First-principles data

Q: What does CHGNet 0.3.0+D3(BJ) (machine-learned potential) give for Cd2SeSO8 (Amm2) (ε_biax = -0.8% in the (001) plane)?
A: The E_strain is 0.594 meV per atom and the mean in-plane stress σ∥ (positive = tensile) is -0.847 GPa.

Task: estimate the PBEsol result for PbSi4CGe4 (Cm).
Answer: V/N 20 Å^3/atom

Task: estimate the PBE result for intermetallic Tm6Co2Ga (Immm).
Answer: V/N 23 Å^3/atom

Q: What does PBE give for intermetallic ScCu2 (I4/mmm)?
A: The V/N is 15 Å^3/atom.